First-principles data

Sr2Pd5AuGa2 (#99) was studied in r2SCAN (remark: doubtful: the cell and its end members may not have kept one structure), where its energy of mixing from SrAu3Ga and SrPd3Ga in the P4/nmm structure equals -17.12 meV/atom.